Simulation summary

At the r²SCAN level, the 119Sn Mössbauer parameters of Y2Ni4GaSn3 (space group P-4m2) shows a mean isomer shift against CaSnO3 or SnO2 of 1.62 mm/s. According to r²SCAN, Y2AgAu3Ga4 (space group P-4m2) has a nearest neighbours (Au–Ga) of 2.46 Å, a nearest neighbours (Ag–Ga) of 2.59 Å and a nearest neighbours (Y–Ga) of 3.24 Å.